Computed values

Crystal & Symmetry & Method & Shear modulus μ [GPa] & Young's modulus [GPa] \\
\hline
Ti2VRu6SnGe2 & I4/mmm & GGA-PBEsol & 120 & 310 \\
CdH$_6$O$_{12}$Pb$_3$Zn$_2$ & Pnc2 & r2SCAN+rVV10 & 55 & 144 \\
MoO$_4$Ta & P-42$_1$m & r2SCAN+U & 91 & 240 \\
Al$_5$Be$_{11}$Co$_{10}$ & P4/mmm & r²SCAN & 136 & 327 \\